Simulation summary

| compound | symmetry | theory | result |
|---|---|---|---|
| NaRa4CuO4(CO3)2 | I-42m | r²SCAN | mn* parallel to the (001) plane 0.95 m_e |
| C16H14N8S2 | P21/c | r²SCAN+rVV10 | effective electron mass at 2° to the a* axis 1.6 m_e; electron effective mass along [010] 3.6 m_e; electron effective mass at 2° from the c axis 9.6 m_e |
| CoRe2O8 | P-3m1 | r²SCAN+U+rVV10 | mn* parallel to the (001) plane 4.7 m_e; effective electron mass in the c direction 19 m_e |
| C20H13ClO3 | P-1 | r²SCAN+rVV10 | effective electron mass at 20° to the a* axis 6.3 m_e; me* (6° from [01−1]) 11 m_e; me* (5° from [1−1−1]) 34 m_e |
| CsTl(HF2)2 | I422 | r²SCAN | mn* parallel to the (001) plane 1.2 m_e; effective electron mass in the c direction 1.7 m_e |
| PbZnSn2Cl8 | P-1 | r²SCAN+rVV10 | me* (12° from [110]) 0.60 m_e; me* (18° from [1−10]) 3.1 m_e; electron effective mass at 9° from the normal to the ab plane 4.2 m_e |
| KBiCu2S3 | P-1 | r²SCAN | electron effective mass at 12° from the normal to the ab plane 0.78 m_e; conduction-band effective mass at 12° from the a axis 2.8 m_e; effective mass of electrons at an angle of 3° to the crystallographic b axis 19 m_e |
| CsNpGe2Br8 | R-3 | r²SCAN+rVV10 | mn* parallel to the (001) plane 3.8 m_e |
| C18H12N2NiO4 | C2/m | r²SCAN+rVV10 | effective electron mass in the c direction 1.4 m_e; electron effective mass along [010] 4.0 m_e |
| Cs4AgAuSb2 | C2/m | r²SCAN+rVV10 | effective electron mass at 4° to the a* axis 0.39 m_e; electron effective mass at 4° from the c axis 0.48 m_e; electron effective mass along [010] 0.56 m_e |
| C8H3Cl3N2O2 | P-1 | r²SCAN+rVV10 | me* (21° from [11−1]) 2.6 m_e; me* (13° from [1−10]) 4.9 m_e; me* (6° from [111]) 7.9 m_e |
| Ba3NpN4 | Pmn21 | r²SCAN | effective electron mass in the c direction 1.6 m_e; electron effective mass along [010] 1.8 m_e |